Calculated properties

## tetragonal Au4In3Sb (I4/mmm, No. 139), Al atom occupying an In lattice site (Al_In) (site 1 of 2), on 1 of 12 sublattice sites
PET-OMat-S (machine-learned potential) results
substitution energy: -0.1 eV